First-principles data

SnCGeSi<sub>5</sub> (Pmm2), sheared by +4.5% between the [001] and [010] axes; PET-MAD-S 1.6 (machine-learned potential) (remark: without LO-TO splitting); top optical phonon 676 cm-1